First-principles data

pyridine adsorbed on β-Si3N4(0001) with 6.0 Cl and 6.0 NH per nm², molecular adsorbate, areal density 0.67 nm⁻²; r2SCAN+rVV10 (remark: not checked against measurements); electronic adsorption energy ΔE$_{ads}$, exothermic negative -0.33 eV
CH3CH(CH3)OH adsorbed on Mo(110) precovered with 1.1 PhMe per nm², supercell area of 1.75 nm²; RPBE//rev-vdW-DF2 (remark: the same calculation in rev-vdW-DF2 missed its lab check on clean surfaces); adsorbate binding energy (negative = attractive) -0.06 eV
CO$_2$ adsorbed on fluorinated bixbyite Y$_2$O$_3$(111) with 3.1 bridging F per nm², molecular adsorbate, areal density 0.52 nm⁻²; ωB97M-V//r2SCAN+rVV10 (remark: not checked against measurements); electronic adsorption energy ΔE$_{ads}$, exothermic negative -1.34 eV
Ru(C5H7O2)3 adsorbed on Si-modified Ru(0001) (15.7 Si adatoms per nm²), 1.59 nm² cell, acac: acetylacetonate; optB88-vdW//rev-vdW-DF2 (remark: the same calculation in rev-vdW-DF2 missed its lab check on clean surfaces; the search may have missed a lower arrangement of the layer); adsorbate binding energy (negative = attractive) -1.40 eV
atomic Cl adsorbed on Co/Si-terminated CoSi(100) precovered with 1.9 (EtCp) per nm², 1.56 nm² cell; RPBE//rev-vdW-DF2 (remark: the same calculation in rev-vdW-DF2 missed its lab check on clean surfaces); adsorbate binding energy (negative = attractive) -3.11 eV
SiMe3Cl adsorbed on fluorinated MgO(111), with 13.1 bridging F per nm², coverage 1.09 per nm², intact; RPBE-D3//r2SCAN+rVV10 (remark: not checked against measurements); electronic adsorption energy ΔE$_{ads}$, exothermic negative -0.39 eV
CH$_3$* on PF$_3$-precovered Ni-terminated δ-Ni$_2$Si(100) (cell axes ordered b < a < c, 2.9 PF$_3$ per nm²), supercell area of 1.05 nm²; optB88-vdW//rev-vdW-DF2 (remark: the same calculation in rev-vdW-DF2 missed its lab check on clean surfaces); adsorbate binding energy (negative = attractive) -2.23 eV; ΔE$_{ads}$ relative to the clean surface (positive = weaker adsorption) -0.12 eV
AlI$_3$_ad on the IrAl(110) facet terminated by both Al and Ir and already bearing F adatoms at an areal density of 9.8 nm⁻², supercell area of 1.02 nm²; r2SCAN+rVV10//rev-vdW-DF2 (remark: the same calculation in rev-vdW-DF2 missed its lab check on clean surfaces; the surface itself rearranges; the layer rearranges into a higher form than its reference, and a lower one may exist; an adsorbate has partly split; it may split as it lands; a ligand has nearly left the adsorbed molecule; the layer has a lower arrangement that the search missed; the search may have missed a lower arrangement of the layer; may include a further rebuilding of the surface); adsorbate binding energy (negative = attractive) -3.98 eV